a collision-limit estimate on ωB97M(2)//PBE0-D3(BJ) run on gas-phase reaction PdBr → Pd + Br (remark: not checked against measurements) finished: log10 of the upper-bound first-order rate constant (s⁻¹) in the high-pressure limit at 200 °C = -11.7, log10 of the upper-bound first-order rate constant (s⁻¹) in the high-pressure limit at 300 °C = -7.3, log10 of the upper-bound first-order rate constant (s⁻¹) in the high-pressure limit at 400 °C = -4.1
r²SCAN ΔSCF run on amorphous oxide of In and Zn in the atomic ratio 1:5, O atom (neighbours Zn at 1.94 Å (which has 4 O), Zn at 1.95 Å (4 O), Zn at 1.97 Å (3 O), Zn at 2.01 Å (3 O); 2.65 Å from the defect) at an O vacancy (charge 0; the missing O was bonded to 4 Zn; nearest metals Zn at 1.5 Å, Zn at 1.8 Å, Zn at 2.0 Å, Zn at 2.4 Å and Zn at 3.2 Å) (remark: not checked against measurements; a learned potential made the glass) finished: O 1s core-level binding energy shift relative to the O average in the defect-free film = 0.18 eV
HSE06 on r²SCAN geometries run on amorphous multicomponent oxide with In, Ga and Zn cations in a mole ratio of 1:3:2, O atom (bonded to 1 In, 1 Ga and 1 Zn; 2.97 Å from the defect) at an O vacancy holding one H (charge -1; as H on metal; the missing O was bonded to 2 In and 1 Ga; nearest metals In at 1.4 Å, In at 1.8 Å, Ga at 2.3 Å, Zn at 3.4 Å and Zn at 3.4 Å) (remark: such values missed their lab check; a learned potential made the glass; metals trap two of the electrons, and in HSE06 such forms are almost never as stable as charge +1) finished: nuclear quadrupole coupling constant C_Q of ¹⁷O = 4.65 MHz
GGA-PBEsol run on polar orthorhombic (Pca21) Hf0.5Zr0.5O2 with Gd on 6.25% of the cation sites and compensating vacancies on 1.56% of the O sites, clamped to the polar phase's (001) plane at -1% biaxial strain, in its own lowest orientation, one quasi-random Hf15Zr15Gd2O63 cell (remark: not checked against measurements) finished: shortest edge length of the pseudo-cubic unit cell = 5.002 angstrom, intermediate axis length of the pseudocubic unit cell = 5.123 angstrom, largest of the three pseudocubic cell lengths = 5.207 angstrom
a collision-limit estimate on r²SCAN-D4//PBE0-D3(BJ) run on gas-phase reaction Ga(allyl) → Ga + allyl (remark: not checked against measurements) finished: log10 of the upper-bound first-order rate constant (s⁻¹) in the high-pressure limit at 200 °C = -7.5, log10 of the upper-bound first-order rate constant (s⁻¹) in the high-pressure limit at 300 °C = -3.4, log10 of the upper-bound first-order rate constant (s⁻¹) in the high-pressure limit at 400 °C = -0.5
PBE0-D3(BJ)//ωB97X-D3(BJ) run on the gas-phase dissociative electron attachment e⁻ + Ru(allyl)2(cod) → Ru(allyl)2⁻ + cod, cod: 1,5-cyclooctadiene (remark: not checked against measurements) finished: 0 K thermochemical limit for the reaction = 1.24 eV
ωB97M-V//r²SCAN+rVV10 run on a-Si3N4 slab terminated by NH2 (4.3 nm⁻²) and NH (4.3 nm⁻²), reaction NH2* + aniline → NHPh* + NH3, 1.16 nm² supercell (remark: r2SCAN+rVV10 missed its lab check on barriers; its edge-sharing tetrahedra may be unusually reactive; one patch of a glass that a learned potential made; the adsorbed and transition states count from slightly different forms of the surface; the slab has a lower form) finished: activation barrier from the adsorbed state = 1.95 eV
r²SCAN+rVV10 run on bare Ir(111), surface Ir atom (bonded to H and 9 Ir; level with the adsorbate-free surface's top heavy atom; one of 4 alike) beside reacted H2 (split into 2 × H (on Ir)), coverage 0.98 per nm² (remark: other products may be lower) finished: d_Ir-H = 1.91 angstrom, smallest bond length d(Ir–Ir) = 2.66 angstrom, d_max(Ir–Ir) = 2.80 angstrom
r²SCAN+rVV10 run on Gd in place of Zr at the 180° domain wall on (100) in polar orthorhombic (Pca21) ZrO2, with the tetragonal pattern reversed and the polar layers in register, charge -1, defect at (0, 0, 0) of the non-polar parent's cell, one defect per 51 Å² of wall, wall moving with oxygen crossing the cation plane (remark: not checked against measurements; uncorrected for its images' field, which can attract the wall) finished: Eb (wall step through the defect, easier direction) = 0.017 eV, migration barrier for the domain-wall step through the defect, harder direction = 0.187 eV, ΔE_barrier for the DW to pass the defect, overall, easier direction = 0.275 eV, largest overall uphill energy for the domain wall to get past the defect, harder of the two directions = 0.278 eV
r²SCAN-D4//ωB97X-D3(BJ) run on the gas-phase dissociative ionization e⁻ + GeMe3(NHtBu) → GeMe3⁺ + NHtBu + 2 e⁻ (remark: not checked against measurements) finished: 0 K thermochemical limit for the reaction = 9.60 eV
PBE0-D3(BJ) run on gaseous Ir(MeCp)(C2H4)2 finished: permanent dipole moment = 1.94 D, HOMO energy, E_HOMO = -5.83 eV, computed HOMO–LUMO gap = 5.65 eV, zero-point vibrational energy = 582.2 kJ/mol, standard molar entropy at 298 K = 451 J/(mol K), strongest infrared absorption peak, harmonic wavenumber = 3112 cm^-1
r²SCAN ΔSCF on r²SCAN+rVV10 geometries run on p(2×1)-O/Mo(110) (0.5 ML, threefold hollow), C atom (in CO; bonded to O, and to 3 Mo of the surface) of reacted tricarbonyl(2,3-dimethylbutadiene)ruthenium (split into C8H10O2Ru (on Mo and O) and CO (on Mo)), adsorbed at an areal density of 0.89/nm² (remark: not checked against measurements; other products may be lower) finished: shift in carbon 1s binding energy, after adding the work function of the surface without adsorbates, from that of carbon bonded to oxygen and ruthenium in Ru(dmbd)(CO)3 vapor = -2.61 eV, initial-state part of the C 1s shift (relative to C bonded to O and Ru in gaseous Ru(dmbd)(CO)3, after adding the adsorbate-free surface's work function) = 0.44 eV, final-state (screening) part of the C 1s shift (relative to C bonded to O and Ru in gaseous Ru(dmbd)(CO)3, after adding the adsorbate-free surface's work function) = -3.05 eV